Computed values

When a freestanding sheet of tungsten diselenide is calculated with PBEsol, the vacuum work function is 4.96 eV.